{"compound": "the reaction Ni(EtCp)2* → Ni(EtCp)* + (EtCp)* on Ni/Si-terminated NiSi(111) precovered with 3.9 I per nm²", "system": "1.54 nm² cell", "method": "harmonic transition-state theory on rev-vdW-DF2", "remark": "this method missed its lab check on clean surfaces' barriers; the barrier may be too high, as the path starts above the reactants' lowest state; any barrier to entering the layer is left out; may be too fast, as any rise to the separated fragments isn't counted", "log10(reaction probability per collision from the gas) at 300 °C, site blocking by the layer ignored": -5.2}
{"compound": "reaction MoHCp2* → MoH(Cp)* + (Cp)* on Mo(111)", "method": "harmonic transition-state theory on RPBE//rev-vdW-DF2", "remark": "an adsorbate's ring lies on the surface, and has nearly left its metal", "log10 k_f(200 °C) in s⁻¹": 9.2, "log10 k_f(300 °C) in s⁻¹": 9.9, "log10 k_f(400 °C) in s⁻¹": 10.3}
{"compound": "amorphous In-Ga-Zn-O (In:Ga:Zn = 2:3:1)", "system": "O atom (bonded to 1 In and 2 Ga; 3.70 Å from the defect) at interstitial H (charge +1; as a hydroxyl; nearest metals Ga at 2.4 Å, Ga at 2.6 Å, In at 2.7 Å, Ga at 2.8 Å and Ga at 3.0 Å)", "method": "HSE06 on r²SCAN geometries", "remark": "such values missed their lab check; a learned potential made the glass", "¹⁷O NMR quadrupolar coupling parameter C_Q [MHz]": 4.58}
{"compound": "Si(100)-p(2×2) (clean, buckled dimers)", "system": "F atom (bonded to Ta; F-Ta 1.83 Å) of intact adsorbed TaF5, coverage 0.85 per nm²", "method": "HSE06 ΔSCF on r²SCAN+rVV10 geometries", "remark": "not checked against measurements; partly dissociated, with a bond stretched by over 18%; less sure, as electrons probably drifted into a level that the hole pulls down", "F 1s core-level shift vs. the mean of the 5 F atoms bonded to Ta in gas-phase TaF5 [eV]": -1.60}
{"compound": "SiO2 on polar 4H-SiC surfaces", "system": "C atom (bonded to 2 H at 1.08 to 1.10 Å and 2 Si at 1.95 to 1.98 Å; bonded to the added H; 0.7 Å into the amorphous SiO2 from the interface at the Si face (0001) of 4H-SiC) at interstitial H (charge +1; 1.1 Å into the amorphous SiO2 from the interface at the Si face (0001) of 4H-SiC) in a stack", "method": "r²SCAN ΔSCF on HSE06 geometries", "remark": "atoms' shifts narrowly missed their lab check; one small model of the interface; includes this model's interface dipole", "E_B(C 1s) − ⟨E_B⟩(C 1s inside defect-free 4H-SiC) [eV]": 0.97}
{"compound": "elementary step CH2CHC* + * → CHCHC* + H* on Pt(111)", "method": "harmonic transition-state theory on rev-vdW-DF2", "remark": "this method missed its lab check on barriers", "log10 k_f(200 °C) in s⁻¹": 3.1, "log10 k_f(300 °C) in s⁻¹": 4.9, "log10 k_f(400 °C) in s⁻¹": 6.2, "log10 of the reverse rate coefficient in s⁻¹ per surface site at 300 °C, for unit coverages of the reacting species": 6.7}
{"compound": "reaction Al(EtCp)Cl* → AlCl* + (EtCp)* on Al/Co-terminated CoAl(110)", "method": "harmonic transition-state theory on rev-vdW-DF2", "remark": "this method missed its lab check on barriers; an adsorbate's ring lies on the surface, and has nearly left its metal", "log10 k_f(200 °C) in s⁻¹": 7.5, "log10 k_f(300 °C) in s⁻¹": 8.5, "log10 k_f(400 °C) in s⁻¹": 9.2}
{"compound": "α-cristobalite SiO2(101) with 4.9 single silanols per nm²", "system": "band of the Si-O stretch of OH bonded to Si (mixed with the motion of the slab's own bonds; the higher in wavenumber of 2 such; one mode per cell) at the reacting site after the step O-Ru(C5H5)* + H2O → O-Ru(OH)* + CpH (earlier: RuCp2 binds at O-H and loses Cp as CpH), 1.6 nm² cell", "method": "DFT-PBEsol", "remark": "the product may have lower forms", "⟨d⟩ of the stretching bonds [Å]": 1.601}
{"compound": "corundum (Al2O3)", "system": "Si–O defect pair (Si(Al)–O(i)), charge 0, spin 1/2, about C1 symmetry, nucleus: O with 1 Si at 1.70 Å and 3 Al at 1.90 to 2.02 Å, 2.08 Å from the atom with the most spin", "method": "DD-PBE0 on HSE06 geometries", "remark": "this charge is never the stable one", "Fermi contact hyperfine coupling a_iso of ¹⁷O [MHz]": -41.5, "A_dip(¹⁷O) (A∥ = A_iso + 2A_dip) [MHz]": -7.19, "C_Q(¹⁷O) [MHz]": 2.25, "Voronoi spin population of the atom [electrons]": 0.040}
{"compound": "β-Si3N4(0001) with 6.0 OH and 6.0 NH per nm²", "system": "Si atom (bonded to 3 Cl and Si) of intact adsorbed Si2Cl6, coverage 0.67 per nm²", "method": "r²SCAN on r²SCAN+rVV10 geometries", "remark": "the surface is metastable, as it has a lower form; partly dissociated, with a bond stretched by over 18%; a bond of the surface opens", "ground-state partial charge on Si from Bader analysis [e]": 2.19, "Bader charge of Si with the core hole (hole charge included) [e]": 1.40, "change in adsorbate Bader electron population from the ground state to the core-hole state (overestimates electron transfer)": 0.10}
{"compound": "Ti(N(CH3)2)2Cl2 adsorbed on Si-terminated C54-TiSi2(111) precovered with 8.8 Si per nm²", "system": "1.82 nm² cell", "method": "rev-vdW-DF2", "remark": "the search may have missed a lower arrangement of the layer", "longest titanium-nitrogen bond length in the adsorbate [Å]": 1.89, "longest carbon-nitrogen bond length in the adsorbate [Å]": 1.46, "longest titanium-chlorine bond length in the adsorbate [Å]": 2.26}
{"compound": "α-Ge", "system": "vacancy–F defect pair (V(Ge)–F(i)), at the measured lattice, charge 0, spin 1/2, about Cs symmetry, nucleus: Ge with 4 Ge at 2.43 to 2.45 Å, 2.43 Å from the atom with the most spin", "method": "DFT-HSE06", "remark": "sensitive to the k-mesh; the isotropic part lacks core polarization", "a_iso(⁷³Ge) [MHz]": -9.55, "uniaxial part (A∥ − A_iso)/2 of the Ge-73 hyperfine tensor [MHz]": -2.54}
{"compound": "O_i near the a-HfO2/a-InGa3Zn2O8 interface", "system": "0.7 Å into the amorphous HfO2 from interface 1, bonded to 1 O at charge +2, bonded to 2 Hf + 2 Zn at charge -2", "method": "DFT-HSE06", "remark": "one site in one model; includes a wider rearrangement of the stack; not converged with the cell's size; its depth differs with its charge; this method missed its lab check; includes rebonding", "optical (vertical) transition level ε_opt(+1→0) with respect to the valence band maximum of amorphous InGa3Zn2O8 [eV]": 3.52, "E(q = 0, geometry of q = +1) − E(q = 0, relaxed geometry) [eV]": 2.12, "ΔQ between the relaxed geometries of charge states +1 and 0 [amu^½ Å]": 33.1}
{"compound": "clean rutile-TiO2(110) slab", "system": "surface O atom (bonded to 3 Ti, and to Ti of the adsorbate; 1.2 Å below the adsorbate-free surface's top heavy atom) beside the adsorbed product of the step TiCl4 → TiCl3* + Cl*, coverage 0.87 per nm²", "method": "r²SCAN on r²SCAN+rVV10 geometries", "remark": "the product may have lower forms", "ground-state partial charge on O from Bader analysis [e]": -1.23, "Bader charge of O with the core hole (hole charge included) [e]": -0.81}
{"compound": "CuAu-I ordered InGaAs2", "space_group": "P-4m2", "system": "He migration by the interstitial mechanism, an ordered alloy, path: the lowest for long-range travel within one plane, charge 0", "method": "DFT-r2SCAN", "remark": "a rival form or path lies close; not checked against measurements", "lowest principal component of the activation elastic dipole tensor, transition state minus the orientation average of the ground state (positive if the crystal expands) [eV]": -1.9, "intermediate principal value of the saddle-point elastic dipole tensor relative to the orientation-averaged ground state (positive = expansive) [eV]": 2.1, "ΔP_max, largest principal elastic dipole of the transition state after subtracting the orientation-averaged ground-state dipole (positive for dilatation of the crystal) [eV]": 2.5}
{"compound": "amorphous In-Zn oxide (In:Zn = 1:5)", "system": "H atom (of a hydroxyl; nearest O at 1.014 and 1.55 Å; its O has Zn at 1.94 Å (which has 4 O), Zn at 1.97 Å (4 O), Zn at 2.40 Å (4 O)) at interstitial H (charge +1; as a hydroxyl; nearest metals Zn at 2.3 Å, Zn at 2.4 Å, Zn at 2.5 Å, Zn at 2.6 Å and Zn at 3.1 Å)", "method": "DFT-r2SCAN", "remark": "such values missed their lab check, which had only other elements; a learned potential made the glass", "²H NMR quadrupolar coupling parameter C_Q [MHz]": 0.160, "η_Q": 0.07}
{"compound": "(CH3)2NNH2 adsorbed on Rh(111) precovered with 1.9 (Cp) per nm²", "system": "1.57 nm² cell", "method": "rev-vdW-DF2", "net QTAIM charge on the adsorbate [e]": 0.12, "adsorbate-induced work function change [eV]": -0.19, "maximum harmonic vibrational wavenumber of the adsorbate [cm⁻¹]": 3204}
{"compound": "tetragonal rutile SnO2", "system": "Au atom occupying a Sn lattice site (Au(Sn)), net spin 1 μB at charge 0 and 2 μB at charge -1", "method": "DFT-HSE06", "remark": "the spin is unsure; such energies were too low in their lab check", "vertical optical transition energy for electron ionization at q = -1 [eV]": 1.34, "E_em for hole capture at q = -1 (vertical, if radiative) [eV]": 1.52}
{"compound": "first-order saddle point on the gas-phase ligand-exchange pathway from SiBr4 + Ga(CH3)3 to SiBr3CH3 + Ga(CH3)2Br", "system": "singlet path", "method": "ωB97X-D3(BJ)", "r(Si–Br) for the bond being broken [Å]": 2.29, "Mayer bond order for the Si-Br bond being cleaved": 0.96, "r(Ga–C) for the bond being broken [Å]": 2.10, "Mayer bond order for the Ga-C bond being cleaved": 0.61, "length of the forming Si–C bond [Å]": 2.38, "Mayer bond order of the incipient Si···C bond": 0.53}
{"compound": "AlN(10-10) with one NH2 on each surface Al atom and one H on each surface N atom", "system": "N atom (in CH6AlN2; bonded to 2 H and N; accepting an H bond from N) of the adsorbed product of the step N-AlMe2* + N2H4 → N-AlMe(NHNH2)* + CH4 (earlier: AlMe3 monomer binds at N-H and loses Me as CH4), coverage 1.08 per nm²", "method": "r²SCAN on r²SCAN+rVV10 geometries", "remark": "the product may have lower forms", "ground-state partial charge on N from Bader analysis [e]": -0.81, "Bader charge of N with the core hole (hole charge included) [e]": -0.92, "change in adsorbate Bader electron population from the ground state to the core-hole state (overestimates electron transfer)": 0.14}
{"compound": "hexagonal La2O3", "system": "N–vacancy defect pair (N(O)–V(O)), charge 0, spin 1/2, on the O site with 6 La at a mean 2.73 Å and the O site with 4 La at a mean 2.39 Å, about Cs symmetry, nucleus: La with 7 O at 2.35 to 2.75 Å, 3.82 Å from the atom with the most spin, mean of 2 alike", "method": "r²SCAN on HSE06 geometries", "Voronoi spin population of the atom [electrons]": 0.001}
{"compound": "amorphous In-Ga-Zn-O (In:Ga:Zn = 2:1:3)", "system": "Zn atom (bonded to 4 O; to 5 O without the defect; 2.17 Å from the defect) at an O vacancy with one H 3.7 Å away (charge +1; as H on metal; the missing O was bonded to 3 In and 2 Zn; the metals nearest to the vacant site are Zn at 2.2 Å, In at 2.2 Å, In at 2.3 Å, In at 2.5 Å and Zn at 2.5 Å)", "method": "HSE06 on r²SCAN geometries", "remark": "such values missed their lab check; a learned potential made the glass", "⁶⁷Zn C_Q [MHz]": 38.9}
{"compound": "amorphous indium gallium oxide with an atomic In:Ga ratio of 1:5", "system": "O atom (bonded to 3 Ga at 1.80 to 2.01 Å), defect-free, quenched sample 5", "method": "HSE06 on r²SCAN geometries", "remark": "such values missed their lab check; a learned potential made the glass", "¹⁷O NMR quadrupolar coupling parameter C_Q [MHz]": 5.63}
{"compound": "Al3Ni2", "space_group": "P-3m1, trigonal", "system": "vacancy-mediated migration of Na, on Al's site, paired with a vacancy of Al, rich limits set by the pure elements or spontaneous vacancies, ignoring other compounds", "method": "optB86b-vdW on r²SCAN geometries", "remark": "the same calculation in r2SCAN missed its lab check; an upper bound; diffusion in real samples may be far faster", "E_a for diffusion, equilibrium c_v, Ni-rich [eV]": 2.52, "E_a for diffusion, equilibrium c_v, Al-rich [eV]": 3.55}